Calculated properties

hydroxylated α-Al2O3(0001) with 15.3 bridging OH per nm², reaction O-H* + O-Ta(NMe2)4* → (O)2Ta(NMe2)3* + HNMe2 (later ligand exchange; following O-H* + Ta(NMe2)5 → O-Ta(NMe2)4* + HNMe2; the grafted Ta is bonded to one O of the surface), 1.37 nm² supercell; transition-state theory on r²SCAN+rVV10 (remark: this method missed its lab check on barriers; a lower path may exist); decadic logarithm of the unimolecular rate constant in s⁻¹ for barrier crossing at 100 °C 6.7; decadic logarithm of the unimolecular rate constant in s⁻¹ for barrier crossing at 200 °C 8.0; decadic logarithm of the unimolecular rate constant in s⁻¹ for barrier crossing at 300 °C 8.9; decadic logarithm of the unimolecular rate constant in s⁻¹ for barrier crossing at 400 °C 9.5
single F adatom on bare rutile TiO2(110); r²SCAN+rVV10 (remark: may depend on the cell and k-mesh; depends on the slab's thickness); shortest interatomic distance to Ti at the top of the lowest hopping barrier 2.11 angstrom; height above the topmost atom of the clean surface at the saddle point of the lowest-barrier hop 0.30 angstrom; Bader charge at the transition state of the lowest-barrier hop -0.71 e; absolute Hirshfeld spin moment of the adatom at the saddle point of the easiest hop 0.01 Bohr magnetons